Relaxed structures from a DFT study of BH3 adsorbed on Mo(110) precovered with 2.3 (Cp) per nm²

They can include metastable forms and reference structures, such as a clean host or a free molecule. Learned potentials proposed many of the starting structures, and made any amorphous part.

A slab (BC20H23Mo100), relaxed in rev-vdW-DF2 with the first 50 atoms held:
144
Lattice="13.6343 0 0 -4.5448 12.8545 0 0 0 22.5" pbc="T T F"
Mo 0 0 6
Mo 2.727 0 6
Mo 5.454 0 6
Mo 8.181 0 6
Mo 10.907 0 6
Mo -0.909 2.571 6
Mo 1.818 2.571 6
Mo 4.545 2.571 6
Mo 7.272 2.571 6
Mo 9.998 2.571 6
Mo -1.818 5.142 6
Mo 0.909 5.142 6
Mo 3.636 5.142 6
Mo 6.363 5.142 6
Mo 9.089 5.142 6
Mo -2.727 7.713 6
Mo 0 7.713 6
Mo 2.727 7.713 6
Mo 5.454 7.713 6
Mo 8.181 7.713 6
Mo -3.636 10.284 6
Mo -0.909 10.284 6
Mo 1.818 10.284 6
Mo 4.545 10.284 6
Mo 7.272 10.284 6
Mo 0.909 1.286 8.226
Mo 3.636 1.286 8.226
Mo 6.363 1.286 8.226
Mo 9.089 1.286 8.226
Mo 11.816 1.286 8.226
Mo 0 3.856 8.226
Mo 2.727 3.856 8.226
Mo 5.454 3.856 8.226
Mo 8.181 3.856 8.226
Mo 10.907 3.856 8.226
Mo -0.909 6.427 8.226
Mo 1.818 6.427 8.226
Mo 4.545 6.427 8.226
Mo 7.272 6.427 8.226
Mo 9.999 6.427 8.226
Mo -1.818 8.998 8.226
Mo 0.909 8.998 8.226
Mo 3.636 8.998 8.226
Mo 6.363 8.998 8.226
Mo 9.089 8.998 8.226
Mo -2.727 11.569 8.226
Mo 0 11.569 8.226
Mo 2.727 11.569 8.226
Mo 5.454 11.569 8.226
Mo 8.181 11.569 8.226
Mo 5.451 0.02 10.439
Mo 1.81 2.552 10.44
Mo 10.003 2.569 10.417
Mo 3.625 5.129 10.409
Mo 6.347 5.14 10.448
Mo -0.007 7.728 10.445
Mo -0.896 10.293 10.445
Mo 1.821 10.276 10.445
Mo 7.266 10.316 10.419
Mo -4.527 12.827 10.425
Mo -1.813 12.85 10.446
Mo 10.898 0.013 10.471
Mo 4.553 2.572 10.484
Mo 7.297 2.571 10.46
Mo 12.718 2.559 10.464
Mo -1.807 5.133 10.471
Mo 0.921 5.144 10.467
Mo 9.083 5.147 10.489
Mo -2.716 7.696 10.458
Mo 2.717 7.724 10.477
Mo 5.451 7.704 10.457
Mo 8.174 7.726 10.472
Mo -3.625 10.259 10.476
Mo 4.538 10.275 10.459
Mo 3.625 12.839 10.451
Mo 11.854 1.293 12.55
Mo 8.197 11.599 12.538
Mo 0.958 1.288 12.616
Mo 10.944 3.836 12.627
Mo 5.522 3.861 12.55
Mo 8.165 3.886 12.566
Mo -0.888 6.384 12.616
Mo 1.794 6.446 12.551
Mo 4.556 6.489 12.598
Mo 9.944 6.463 12.633
Mo 9.034 8.985 12.594
Mo 6.374 9.071 12.577
Mo -0.034 11.543 12.585
Mo 2.773 11.602 12.594
Mo 6.393 1.242 12.684
Mo 3.623 1.311 12.669
Mo 9.138 1.341 12.686
Mo 0.066 3.785 12.69
Mo 2.773 3.9 12.678
Mo 3.626 8.936 12.684
Mo -1.84 8.964 12.681
Mo 0.906 9.011 12.689
Mo -2.702 11.53 12.665
Mo 5.434 11.605 12.675
Mo 7.243 6.392 12.779
B 11.308 5.484 14.205
C 2.022 1.586 14.647
C 0.796 2.463 14.642
H 11.159 4.285 14.609
H -1.254 6.005 14.631
H 10.304 6.195 14.574
C 4.714 7.644 14.633
C 0.135 10.358 14.623
C -1.063 11.269 14.645
C 3.815 11.876 14.643
C 2.618 12.801 14.621
C 7.704 1.322 14.741
C 3.188 2.505 14.737
C 1.283 3.862 14.734
C 5.588 6.416 14.692
C 5.652 8.807 14.711
C -0.392 8.978 14.731
C -2.249 10.389 14.745
C 5.007 12.751 14.75
C 7.017 8.276 14.761
C 9.131 1.266 14.934
C 2.721 3.862 14.913
C 6.978 6.824 14.911
C -1.824 9.019 14.916
H 7.121 2.155 15.142
H 0.199 8.152 15.135
H -3.21 10.729 15.148
H -0.06 2.156 15.25
H 4.148 2.195 15.162
H 0.676 4.669 15.156
H 5.229 5.501 15.172
H 7.843 8.862 15.18
H 1.006 10.637 15.224
H 5.964 12.409 15.159
H 1.753 12.526 15.234
H 2 0.698 15.286
H 3.822 7.646 15.274
H 5.394 9.689 15.299
H 3.752 10.983 15.275
H -1.009 12.168 15.266
H 9.729 2.049 15.397
H 3.271 4.647 15.429
H -2.414 8.228 15.376
H 7.667 6.28 15.559

A slab (BC20H23Mo100), relaxed in rev-vdW-DF2 with the first 50 atoms held:
144
Lattice="13.6343 0 0 -4.5448 12.8545 0 0 0 22.5" pbc="T T F"
Mo 0 0 6
Mo 2.727 0 6
Mo 5.454 0 6
Mo 8.181 0 6
Mo 10.907 0 6
Mo -0.909 2.571 6
Mo 1.818 2.571 6
Mo 4.545 2.571 6
Mo 7.272 2.571 6
Mo 9.998 2.571 6
Mo -1.818 5.142 6
Mo 0.909 5.142 6
Mo 3.636 5.142 6
Mo 6.363 5.142 6
Mo 9.089 5.142 6
Mo -2.727 7.713 6
Mo 0 7.713 6
Mo 2.727 7.713 6
Mo 5.454 7.713 6
Mo 8.181 7.713 6
Mo -3.636 10.284 6
Mo -0.909 10.284 6
Mo 1.818 10.284 6
Mo 4.545 10.284 6
Mo 7.272 10.284 6
Mo 0.909 1.286 8.226
Mo 3.636 1.286 8.226
Mo 6.363 1.286 8.226
Mo 9.089 1.286 8.226
Mo 11.816 1.286 8.226
Mo 0 3.856 8.226
Mo 2.727 3.856 8.226
Mo 5.454 3.856 8.226
Mo 8.181 3.856 8.226
Mo 10.907 3.856 8.226
Mo -0.909 6.427 8.226
Mo 1.818 6.427 8.226
Mo 4.545 6.427 8.226
Mo 7.272 6.427 8.226
Mo 9.999 6.427 8.226
Mo -1.818 8.998 8.226
Mo 0.909 8.998 8.226
Mo 3.636 8.998 8.226
Mo 6.363 8.998 8.226
Mo 9.089 8.998 8.226
Mo -2.727 11.569 8.226
Mo 0 11.569 8.226
Mo 2.727 11.569 8.226
Mo 5.454 11.569 8.226
Mo 8.181 11.569 8.226
Mo 10.938 0.001 10.426
Mo 4.538 2.552 10.443
Mo 7.249 2.571 10.446
Mo 12.716 2.591 10.422
Mo 6.381 5.133 10.444
Mo -2.727 7.716 10.43
Mo 2.711 7.711 10.437
Mo 8.17 7.703 10.44
Mo 4.545 10.309 10.444
Mo 7.265 10.278 10.45
Mo 9.991 10.263 10.438
Mo -1.827 12.849 10.404
Mo 8.18 0.018 10.47
Mo 13.632 0.002 10.478
Mo 9.995 2.549 10.469
Mo 1.806 2.585 10.456
Mo -1.805 5.148 10.455
Mo 0.927 5.147 10.453
Mo 3.654 5.135 10.472
Mo 9.097 5.138 10.467
Mo -0.019 7.724 10.472
Mo 5.43 7.718 10.479
Mo -0.918 10.3 10.469
Mo 1.836 10.274 10.46
Mo 0.916 12.835 10.468
Mo 0.915 1.285 12.528
Mo 9.062 1.308 12.544
Mo 0.044 11.546 12.55
Mo 3.653 1.321 12.585
Mo 8.213 3.867 12.609
Mo 1.817 6.43 12.567
Mo 4.519 6.43 12.55
Mo 10.024 6.408 12.609
Mo -0.925 6.455 12.573
Mo 7.21 6.489 12.622
Mo 0.876 9.001 12.556
Mo 9.101 9.026 12.59
Mo 5.449 11.558 12.597
Mo 6.337 1.29 12.701
Mo 11.834 1.295 12.713
Mo 2.746 3.822 12.689
Mo 10.952 3.845 12.658
Mo 0.013 3.875 12.7
Mo 5.472 3.882 12.684
Mo -1.869 8.98 12.71
Mo 3.604 8.98 12.716
Mo 6.316 9.026 12.664
Mo 8.216 11.538 12.657
Mo -2.7 11.598 12.678
Mo 2.766 11.577 12.713
B 8.588 5.518 14.196
C 4.701 1.561 14.643
C -0.193 1.944 14.64
C 3.485 2.451 14.642
H 8.433 4.331 14.613
H 9.663 6.033 14.621
H 7.583 6.239 14.559
C 10.256 9.224 14.642
C 9.002 10.054 14.646
C 4.321 11.346 14.649
C 5.873 2.463 14.745
C 5.562 10.499 14.657
C 9.441 11.467 14.735
C 11.264 2.74 14.764
C -0.081 3.404 14.831
C 3.989 3.84 14.752
C 12.177 3.903 14.754
C 5.105 9.092 14.76
C -2.248 10.173 14.754
C 3.177 10.407 14.764
H 0.643 1.293 14.942
C 12.053 1.516 14.868
C 5.423 3.824 14.923
C -2.759 11.515 14.92
C 3.675 9.063 14.956
H 6.837 2.139 15.149
H 4.676 0.649 15.249
H 10.258 2.804 15.186
H 3.388 4.658 15.164
H 11.89 4.857 15.2
H 5.737 8.287 15.151
H 10.266 8.297 15.219
H -1.278 9.887 15.171
H 2.209 10.704 15.177
H 8.804 12.239 15.17
H 4.321 12.269 15.236
H 2.628 2.149 15.251
H 8.172 9.71 15.269
H 6.404 10.831 15.272
H 6.01 4.619 15.379
H 3.126 8.261 15.444
H -2.22 12.32 15.42
H 11.754 0.678 15.501
H 0.664 3.858 15.489

A slab (BC20H23Mo100), relaxed in rev-vdW-DF2 with the first 50 atoms held:
144
Lattice="13.6343 0 0 -4.5448 12.8545 0 0 0 22.5" pbc="T T F"
Mo 0 0 6
Mo 2.727 0 6
Mo 5.454 0 6
Mo 8.181 0 6
Mo 10.907 0 6
Mo -0.909 2.571 6
Mo 1.818 2.571 6
Mo 4.545 2.571 6
Mo 7.272 2.571 6
Mo 9.998 2.571 6
Mo -1.818 5.142 6
Mo 0.909 5.142 6
Mo 3.636 5.142 6
Mo 6.363 5.142 6
Mo 9.089 5.142 6
Mo -2.727 7.713 6
Mo 0 7.713 6
Mo 2.727 7.713 6
Mo 5.454 7.713 6
Mo 8.181 7.713 6
Mo -3.636 10.284 6
Mo -0.909 10.284 6
Mo 1.818 10.284 6
Mo 4.545 10.284 6
Mo 7.272 10.284 6
Mo 0.909 1.286 8.226
Mo 3.636 1.286 8.226
Mo 6.363 1.286 8.226
Mo 9.089 1.286 8.226
Mo 11.816 1.286 8.226
Mo 0 3.856 8.226
Mo 2.727 3.856 8.226
Mo 5.454 3.856 8.226
Mo 8.181 3.856 8.226
Mo 10.907 3.856 8.226
Mo -0.909 6.427 8.226
Mo 1.818 6.427 8.226
Mo 4.545 6.427 8.226
Mo 7.272 6.427 8.226
Mo 9.999 6.427 8.226
Mo -1.818 8.998 8.226
Mo 0.909 8.998 8.226
Mo 3.636 8.998 8.226
Mo 6.363 8.998 8.226
Mo 9.089 8.998 8.226
Mo -2.727 11.569 8.226
Mo 0 11.569 8.226
Mo 2.727 11.569 8.226
Mo 5.454 11.569 8.226
Mo 8.181 11.569 8.226
Mo 2.746 0.004 10.437
Mo 8.172 -0.001 10.42
Mo 7.278 2.567 10.448
Mo 9.997 2.565 10.434
Mo -1.792 5.128 10.45
Mo 3.634 5.146 10.42
Mo -0.037 7.713 10.425
Mo 8.156 7.717 10.45
Mo -3.629 10.296 10.446
Mo -0.912 10.284 10.447
Mo 1.803 10.27 10.435
Mo 7.289 10.283 10.441
Mo -4.539 12.847 10.426
Mo 5.454 0.009 10.481
Mo 1.807 2.555 10.453
Mo 4.533 2.593 10.455
Mo 12.714 2.57 10.466
Mo 0.925 5.141 10.473
Mo 6.363 5.142 10.478
Mo 9.117 5.13 10.48
Mo 2.716 7.704 10.467
Mo 5.438 7.724 10.47
Mo 10.888 7.712 10.471
Mo 4.54 10.302 10.473
Mo 6.364 12.845 10.467
Mo 6.353 1.357 12.54
Mo 1.807 6.472 12.547
Mo 0.94 1.349 12.609
Mo 9.088 1.294 12.629
Mo 11.859 1.256 12.576
Mo 5.503 3.859 12.562
Mo -0.918 6.436 12.557
Mo 7.326 6.389 12.626
Mo 10.014 6.403 12.552
Mo 4.514 6.467 12.623
Mo 0.887 9.031 12.615
Mo 6.315 9.013 12.615
Mo -2.742 11.523 12.582
Mo 5.493 11.56 12.554
Mo 3.6 1.3 12.688
Mo 0.042 3.845 12.685
Mo 8.193 3.83 12.703
Mo 10.933 3.818 12.737
Mo 2.782 3.926 12.671
Mo -1.855 9.02 12.675
Mo 3.549 9.041 12.692
Mo 9.069 8.961 12.678
Mo 0.024 11.582 12.655
Mo 2.735 11.613 12.69
Mo 8.212 11.566 12.679
B 5.949 7.356 14.199
C 2.118 1.644 14.62
C 0.875 2.513 14.635
H 6.953 6.644 14.569
H 4.869 6.819 14.604
H 6.085 8.541 14.627
C 2.073 9.267 14.647
C -2.644 10.458 14.643
C -3.9 11.291 14.622
C 10.982 2.151 14.682
C 3.267 2.578 14.724
C 1.354 3.914 14.737
C -3.088 9.048 14.748
C 0.814 10.089 14.654
C 3.204 10.228 14.738
C 8.605 10.341 14.739
C 1.249 11.507 14.729
C 9.675 1.475 14.761
C 8.673 2.546 14.758
C 9.391 3.834 14.817
C 10.821 3.574 14.93
C 2.785 3.924 14.916
C 9.113 9.004 14.921
C 2.682 11.568 14.918
H 11.892 1.61 14.984
H 4.241 2.277 15.123
H 0.738 4.721 15.146
H 7.629 10.629 15.137
H 0.61 12.298 15.138
H 7.697 2.422 15.229
H 8.94 4.735 15.235
H -2.456 8.25 15.153
H 2.099 8.352 15.246
H 4.174 9.95 15.16
H -3.92 12.208 15.22
H 2.117 0.751 15.256
H 0.064 2.201 15.301
H -0.009 9.751 15.289
H -1.813 10.806 15.266
H 9.553 0.564 15.353
H 3.354 4.732 15.372
H 8.557 8.184 15.372
H 3.2 12.372 15.436
H 11.515 4.205 15.484
